Simulation summary

| formula | case | theory | remark | shortest distance from the molecule's H to the surface's O [Å] | total Bader charge of the adsorbed molecule [e] |
|---|---|---|---|---|---|
| amorphous HfO₂ with 6.7×10¹⁴ OH/cm² | H2 adsorbed on a full inhibitor layer of acetic acid (bound by AcOH + OH* → C2H3O2* + H2O; 6.7 per nm²), cell footprint 1.19 nm² | r2SCAN+rVV10 | one patch of a glass that a learned potential made | 2.71 | 0.00 |